DFT results

When Ta2W5 in No. 12 is calculated with r2SCAN+SOC (remark: doubtful: it includes the strain energy of another functional's geometry), the enthalpy of formation is -0.1 eV atom⁻¹.

We ran PBEsol on Pd2TeSe2S (1 0 0) in No. 4 (slab thickness = 12.2 Å) and found that its electron work function is 4.4 eV.

We ran r2SCAN on In6Te3SeS4 in No. 1 and found that its density is 5.812 g/cm^3, its average nearest-neighbor distance ⟨dNN⟩ is 2.724 angstrom, its cell parameter a is 6.865 angstrom, its length of lattice vector b is 7.978 angstrom, its cell length c is 8.080 angstrom and its average distance d_avg from Se to the 4 nearest atoms is 2.807 angstrom.

We ran r2SCAN+SOC on an As(Ge) center (site 8 of 9) in Ge9Si7 in No. 8 (1 in every 18 substituted) (remark: doubtful: it includes the strain energy of another functional's geometry) and found that its substitutional energy is 0.6 eV.

We ran PET-OMat-S (machine-learned potential) on a La(Sr) center in BaSrSnO4 in No. 63 (1 in every 6 substituted) and found that its substitutional energy is -1.3 eV.

We ran PBEsol on an In(Nb) center in NbPd2 in No. 71 (1 in every 9 substituted) and found that its near-Fermi-level density of states (DOS, window half-width ≈ 0.4 eV) is 0.659 states/eV per atom.

When Au substituting for Sb in Cu3SbS4 in Pmn21 (1 in 4) is calculated with HISS (remark: doubtful: this method may have relaxed the cell to another structure than the given one), the near-Fermi-level density of states (DOS, window half-width ≈ 0.4 eV) is 0.124 states/eV per atom.

We ran r2SCAN on a Cl(O) center (site 2 of 2) in Y3VO6 in No. 148 (1 in every 24 substituted) and found that its net μ_spin per cell is 9 μB and its highest spin magnetic moment among all atomic sites is 2.175 μB.